Formula, Symmetry, Functional, Average DOS within approximately ±0.4 eV of the Fermi level [states/eV per atom]
Ba2 Ge3 Mg6, #189, r²SCAN, 0.349
Ge1 In2 Sn1 Te4, #10, LDA, 0.395